Computed values

- KPt5 (P6/mmm), (10-10) face: r²SCAN surface formation energy 1.20 J m⁻²